When La on Si's site in 4H-SiC (space group P63mc) (4H polytype, quasi-cubic (k) Si site, charge -1, no free-carrier scattering, 1e20 defects/cm³, averaged over directions) is calculated with r2SCAN + T-matrix and Boltzmann transport (remark: this method missed its lab check on dopants that give free carriers; the defect's scattering is probably a little low), the κ_L (300 K, defect IFC perturbation only) is 173 W m⁻¹ K⁻¹.